compound	space group	method	result
Zr3Ga	I4/mmm	r2SCAN	ε″ (interband, 3 eV) 16; ε″ (interband, 5 eV) 9.6
monoclinic PtZn<sub>2</sub>Ga intermetallic	C2/m	r2SCAN	Pt 5d orbital occupancy per atom 9.2; barycentre of the filled part of the Pt 5d band referenced to the Fermi energy -4.08 eV; Zn 3d orbital occupancy per atom 10; barycentre of the filled part of the Zn 3d band referenced to the Fermi energy -7.74 eV; Ga 4s orbital occupancy per atom 1.3; barycentre of the filled part of the Ga 4s band referenced to the Fermi energy -7.40 eV
monoclinic manganese platinum selenide (MnPtSe<sub>4</sub>)	C2/m	r2SCAN+rVV10	calculated band-gap energy (incl. SOC) 0.00 eV
cubic ScMg<sub>2</sub>Pt intermetallic	F-43m	r2SCAN	ε″ (interband, 0.5 eV) 22; ε″ (interband, 0.75 eV) 11; ε″ (interband, 1 eV) 21; ε″ (interband, 1.25 eV) 28; ε″ (interband, 1.5 eV) 20; ε″ (interband, 2 eV) 9.8
monoclinic H<sub>5</sub>IO<sub>6</sub>	P2<sub>1</sub>/c	HSE06	calculated band gap E<sub>g</sub> 4.68 eV
orthorhombic palladium tetrafluoride	Fdd2	r2SCAN	formation energy per atom -1.36 eV atom⁻¹
rhombohedral Ba<sub>7</sub>Ir(BO<sub>3</sub>)<sub>6</sub>	R-3	r2SCAN	volume 14.7 Å³/atom
NaCa2EuF8	I4/mmm	r2SCAN	EFG V<sub>zz</sub> (Na) 0.029 ×10²¹ V/m²; Na-site field-gradient asymmetry parameter 0.00; magnitude of the Na quadrupole coupling constant 0.073 MHz; highest Na NQR frequency 0.037 MHz; EFG V<sub>zz</sub> (Ca) 0.118 ×10²¹ V/m²; Ca-site field-gradient asymmetry parameter 0.00
Fr2TcF7	C2/c	r2SCAN shifted to the HSE06 gap	static refractive index n(0) 1.62; clamped-ion dielectric permittivity ε(∞) 2.62; refractive index at 589 nm 1.64; long-wavelength Δn 0.044; optical birefringence at 589 nm 0.048; Abbe value 51
rhombohedral Sc<sub>2</sub>MgRh<sub>4</sub>In intermetallic	R-3m	r2SCAN	λ at the reflectance dip 390 nm; reflectivity at the dip wavelength 35 %
monoclinic AlAs<sub>3</sub>O<sub>9</sub>	Cc	r2SCAN	formation energy per atom -1.63 eV atom⁻¹
rhombohedral praseodymium molybdenum oxide (Pr<sub>6</sub>MoO<sub>12</sub>)	R-3	r2SCAN shifted to the HSE06 gap	static refractive index n(0) 2.11; clamped-ion dielectric permittivity ε(∞) 4.47; refractive index at 589 nm 2.19; long-wavelength Δn 0.045; optical birefringence at 589 nm 0.048; Abbe value 19
monoclinic Li<sub>4</sub>SnSiO<sub>6</sub>	C2	r2SCAN	formation energy relative to the convex hull 69 meV/atom; cohesive energy of the solid 4.94 eV atom⁻¹; crystal density 4.26 g cm⁻³; DFT+SOC formation energy -2.327 eV atom⁻¹
orthorhombic Sc<sub>3</sub>Mg intermetallic	Immm	r2SCAN	volume 24.0 Å³/atom
CsRb2Mn3Cl9	R-3m	r2SCAN+U+rVV10	largest local spin moment inside an integration sphere 4.46 Bohr magnetons
triclinic gadolinium uranium oxide (Gd<sub>3</sub>UO<sub>7</sub>)	P-1	r2SCAN+U	modulus of the Gd atomic spin moment with SO coupling 6.82 Bohr magnetons; modulus of the U atomic spin moment with SO coupling 0.79 Bohr magnetons; net spin magnetic moment including spin–orbit interaction 7.90 μB per formula unit